Calculated properties

Mg2AgAu (Fm-3m) | DFT-r2SCAN | DOS(EF) 0.26 per eV per atom
Ti6C2O2N (C2/m) | DFT-r2SCAN | DOS(EF) 0.47 per eV per atom
V5Cr3 (P4/mmm) | DFT-r2SCAN | DOS(EF) 0.99 per eV per atom
SrCa2Ga6 (P6/mmm) | DFT-r2SCAN | DOS(EF) 0.41 per eV per atom
Ca3Mg2Pt3 (P63/mcm) | DFT-r2SCAN | DOS(EF) 0.31 per eV per atom
CaIr2In9 (P6/mmm) | DFT-r2SCAN | DOS(EF) 0.29 per eV per atom
Co2RhCl8 (C2/m) | r²SCAN+U+rVV10 | DOS(EF) 0.19 per eV per atom
NbPd9Ga2 (P4/mmm) | DFT-r2SCAN | DOS(EF) 0.38 per eV per atom
Nb2SeS3 (R-3m) | r²SCAN+rVV10 | DOS(EF) 0.57 per eV per atom
Ti6CN (C2/m) | DFT-r2SCAN | DOS(EF) 0.66 per eV per atom
Ba2Au3Ga6 (P-62m) | DFT-r2SCAN | DOS(EF) 0.47 per eV per atom
Zr4Fe (I4/m) | DFT-r2SCAN | DOS(EF) 1.13 per eV per atom